Computed values

Task: estimate the r2SCAN ΔSCF on HSE06 geometries result for a Hf atom (bonded to 6 O at 2.10 to 2.60 Å and 1 Hf at 3.56 Å; 1.8 Å from the defect's centre; 6.4 Å into the monoclinic HfO2 from the other interface) at an O vacancy (charge -2; 5.9 Å into the monoclinic HfO2 from the interface) in a stack of monoclinic HfO2(001) on amorphous SiO2 (remark: atoms' shifts narrowly missed their lab check; one small model of the interface; the frozen core made Hf's shifts 21% too large in test molecules).
Answer: core-level Hf 4f binding-energy shift (relative to the same atom without the defect) -1.94 eV